DFT results

Q: What does PET-MAD-S 1.6+D3(BJ) (machine-learned potential) give for In₂Te₅ [C2/m]?
A: The VRH shear modulus G is 11.22 GPa, the Young's modulus E in the Hill approximation is 28.42 GPa and the Poisson's ratio (Hill) is 0.266.

Task: estimate the DFT-PBEsol result for Pb₄SSeTe₂ [C2/m].
Answer: VRH shear modulus G 28.61 GPa, Young's modulus E in the Hill approximation 72.14 GPa, Poisson's ratio (Hill) 0.261, polycrystalline longitudinal elastic wave velocity vl 3.273 km s⁻¹ and shear sound speed (polycrystalline) 1.862 km s⁻¹

Q: What does EAM (force field) give for CoPt₂Ni₂ [R3m]?
A: The VRH shear modulus G is 61.14 GPa, the Young's modulus E in the Hill approximation is 165.5 GPa, the c11 is 279.4 GPa, the c12 is 150.3 GPa, the c13 is 133.9 GPa and the c33 is 298.7 GPa.

Q: What does SevenNet-l3i5 (machine-learned potential) give for Y₃Ru₂Au [P4/mmm]?
A: The VRH shear modulus G is 28.39 GPa, the Young's modulus E in the Hill approximation is 78.23 GPa, the c11 is 152.8 GPa, the c12 is 87.75 GPa, the c13 is 85.09 GPa and the c33 is 138.0 GPa.

Q: What does DFT-PBEsol give for K₂HfF₆ [P6̄2m]?
A: The VRH shear modulus G is 25.94 GPa, the Young's modulus E in the Hill approximation is 67.53 GPa, the c11 is 93.78 GPa, the c12 is 43.45 GPa, the c13 is 24.60 GPa and the c33 is 140.1 GPa.

Task: estimate the EAM (force field) result for Cu₄Pt₄Au [Imm2].
Answer: VRH shear modulus G 49.70 GPa, Young's modulus E in the Hill approximation 137.1 GPa, ω_max(Γ) of the simulation cell 211.5 cm^-1, E_mix (ref. Pt₈Au and Cu₈Au, both Immm) -152.4 meV/atom, Poisson's ratio (Hill) 0.380 and polycrystalline longitudinal elastic wave velocity vl 3.889 km s⁻¹

Q: What does MACE-MPA-0 (machine-learned potential) give for Hf₄TaMo₃Ge₄ [Pm]?
A: The VRH shear modulus G is 91.51 GPa, the Young's modulus E in the Hill approximation is 235.8 GPa, the ω_max(Γ) of the simulation cell is 262.0 cm^-1, the E_mix (ref. HfMoGe and HfTaGe, both Pnma) is -3.632 meV/atom, the Poisson's ratio (Hill) is 0.288 and the polycrystalline longitudinal elastic wave velocity vl is 5.114 km s⁻¹.

Q: What does PET-OMAD-S (machine-learned potential) give for Nb₃Ag [Fm3̄m]?
A: The VRH shear modulus G is 35.41 GPa, the Young's modulus E in the Hill approximation is 99.24 GPa, the mixing energy relative to Nb and Ag in the Im3̄m structure is 222.6 meV/atom, the Poisson's ratio (Hill) is 0.401, the polycrystalline longitudinal elastic wave velocity vl is 4.806 km s⁻¹ and the shear sound speed (polycrystalline) is 1.952 km s⁻¹.

Task: estimate the MACE-MPA-0 (machine-learned potential) result for La₂Au₄Ag₃ [Fmmm].
Answer: VRH shear modulus G 15.32 GPa, Young's modulus E in the Hill approximation 42.99 GPa, Poisson's ratio (Hill) 0.403, polycrystalline longitudinal elastic wave velocity vl 2.857 km s⁻¹, shear sound speed (polycrystalline) 1.150 km s⁻¹ and Debye temperature from elastic constants 138.1 K

Task: estimate the PET-OMat-S (machine-learned potential) result for Nb₄SnC₂S [P6̄m2].
Answer: VRH shear modulus G 103.2 GPa, Young's modulus E in the Hill approximation 256.1 GPa, c11 285.3 GPa, c12 80.70 GPa, c13 112.3 GPa and c33 306.5 GPa

Task: estimate the PET-MAD-S 1.6 (machine-learned potential) result for Mg₄Ag₂Au₄InHg [P2/m].
Answer: VRH shear modulus G 21.50 GPa, Young's modulus E in the Hill approximation 59.21 GPa, ω_max(Γ) of the simulation cell 255.6 cm^-1, E_mix (ref. Mg₄Ag₆InHg and Mg₄Au₆InHg, both P2/m) -39.18 meV/atom, Poisson's ratio (Hill) 0.377 and polycrystalline longitudinal elastic wave velocity vl 3.193 km s⁻¹

Q: What does SevenNet-l3i5+D3(BJ) (machine-learned potential) give for TeP₂O₆F₂ [P3̄]?
A: The VRH shear modulus G is 16.57 GPa, the Young's modulus E in the Hill approximation is 39.95 GPa, the c11 is 54.10 GPa, the c12 is 6.04 GPa, the c13 is 13.39 GPa and the c33 is 32.46 GPa.